{"formula": "C₁₀H₆Cl₂N₂S₂", "sg": "P1̄, triclinic", "case": "3 GPa", "xc": "r2SCAN+D3(BJ)", "longest center-to-vertex distance in the N coordination polyhedron [Å]": 1.372, "relative change in volume ΔV/V0 [%]": -13.39}
{"formula": "In₅N₂Sb₃", "sg": "Imm2, orthorhombic", "case": "1 GPa", "xc": "r²SCAN", "lattice constant a [Å]": 3.396, "unit-cell edge length b [Å]": 24.46, "lattice constant c [Å]": 5.589, "calculated density [g cm⁻³]": 6.920, "mean nearest-neighbour distance [Å]": 2.475, "shortest In–X distance (X in the first shell) [Å]": 2.122}
{"formula": "CsKTeSe", "sg": "P3m1", "case": "+2.4% uniaxial strain along [11-20], other dimensions held", "xc": "mTASK", "effective mass of electrons [m_0]": 0.49}
{"formula": "CaAgBi", "sg": "P6₃mc, hexagonal", "xc": "r2SCANh", "volume [Å3/atom]": 26.5}